DFT results

* InAl4P4Sb (R3m): r2SCAN+D3(BJ)-ATM+SOC (remark: doubtful: it includes the strain energy of another functional's geometry) enthalpy of formation -0.51 eV atom⁻¹
* strontium vanadium fluoride SrVF6 (R-3m), (11-20) in-plane biaxial strain of +2%, no out-of-plane cell relaxation: LDA+U net magnetic moment μ 0.12 μB per atom
* potassium rhodium selenide KRhSe2 (R3m), (0001) in-plane biaxial strain of +3%, no out-of-plane cell relaxation: PBEsol lowest optical phonon frequency at Γ (imaginary shown as negative) 86.96 cm⁻¹
* CaIr2SiGe (I4mm), (100) in-plane biaxial strain of +2%, no out-of-plane cell relaxation: PBEsol D(E) averaged from about 0.2 eV below to about 0.2 eV above EF 0.280 states/eV per atom, strain energy Es 12.93 meV/atom, mean in-plane stress σ∥ (positive = tensile) 5.734 GPa